| Crystal | Symmetry | System | Theory | Result |
|---|---|---|---|---|
| NaAlSe2 | C2 | +1.2% uniaxial strain along [010] | PBEsol | energy relative to the unstrained cell 0.304 meV/atom; uniaxial stress, positive in tension 0.220 GPa |
| orthorhombic AuBr<sub>2</sub>Cl<sub>2</sub>K<sub>2</sub> | Cmmm, #65 | biaxially strained by -1.5% in the (001) plane | PET-OMAD-S (machine-learned potential) | energy relative to the unstrained cell 1.474 meV/atom; mean in-plane stress, positive in tension -0.540 GPa |
| enargite AsCu<sub>3</sub>S<sub>4</sub> | - | biaxially strained by -0.5% in the (100) plane | r2SCAN | energy relative to the unstrained cell 0.435 meV/atom; mean in-plane stress, positive in tension -0.773 GPa |
| orthorhombic O<sub>4</sub>PbSr<sub>3</sub> | Amm2, #38 | biaxially strained by +4.5% in the (100) plane | PBEsol | energy relative to the unstrained cell 30.12 meV/atom; mean in-plane stress, positive in tension 5.412 GPa |
| orthorhombic BaO<sub>7</sub>Te<sub>2</sub>Zn | Ama2, #40 | (001)-plane biaxial strain: -3%, cell clamped out of plane | r2SCAN | energy relative to the unstrained cell 19.07 meV/atom; mean in-plane stress, positive in tension -7.655 GPa |
| trigonal CsF<sub>6</sub>KPb | P3m1, #156 | biaxially strained by -1% in the (0001) plane | r2SCAN | energy relative to the unstrained cell 0.534 meV/atom; mean in-plane stress, positive in tension -0.483 GPa |
| tetragonal CdGaZr<sub>4</sub> | I422, #97 | [110] axis strained uniaxially by -1% | MACE-MPA-0 (machine-learned potential) | energy relative to the unstrained cell 0.458 meV/atom; uniaxial stress, positive in tension -0.670 GPa |
| rock-salt InN | Fm-3m, #225 | [111] axis strained uniaxially by -1% | GFN1-xTB (tight binding) | energy relative to the unstrained cell 0.547 meV/atom; uniaxial stress, positive in tension -1.331 GPa |
| tetragonal AsGa<sub>4</sub>PSb<sub>2</sub> | I-4, #82 | [100] axis strained uniaxially by +1.5% | LDA | energy relative to the unstrained cell 1.354 meV/atom; uniaxial stress, positive in tension 1.195 GPa |
| tetragonal Mg<sub>4</sub>O<sub>5</sub>Zn | I4/m, #87 | biaxially strained by +1.5% in the (100) plane | PET-MAD-S 1.6 (machine-learned potential) | energy relative to the unstrained cell 4.193 meV/atom; mean in-plane stress, positive in tension 4.648 GPa |
| MgGeN2 | R-3m | -1.5% biaxial strain in the (10-10) plane | r2SCAN | energy relative to the unstrained cell 7.168 meV/atom; mean in-plane stress, positive in tension -7.838 GPa |
| tetragonal BiI<sub>2</sub>O<sub>2</sub>Y | P4mm, #99 | biaxially strained by +1% in the (001) plane | LDA | energy relative to the unstrained cell 1.939 meV/atom; mean in-plane stress, positive in tension 1.400 GPa |
| SrCa3O4 | Pm-3m | +2% biaxial strain in the (001) plane | PBEsol | energy relative to the unstrained cell 7.629 meV/atom; mean in-plane stress, positive in tension 4.226 GPa |
| monoclinic S<sub>2</sub>Sb | C2/m, #12 | biaxially strained by +1% in the (001) plane | PET-MAD-S 1.6+D3(BJ) (machine-learned potential) | energy relative to the unstrained cell 1.237 meV/atom; mean in-plane stress, positive in tension 0.842 GPa |
| monoclinic Cd<sub>2</sub>Hg<sub>2</sub>S<sub>2</sub>SeTe | Pm, #6 | +2% uniaxial deformation along [010], cell otherwise fixed | PBEsol | energy relative to the unstrained cell 2.527 meV/atom; uniaxial stress, positive in tension 1.429 GPa |
| rhombohedral Cl<sub>6</sub>LiNa<sub>2</sub>Rh | R3, #146 | [0001] axis strained uniaxially by +0.8% | PBEsol | energy relative to the unstrained cell 0.090 meV/atom; uniaxial stress, positive in tension 0.152 GPa |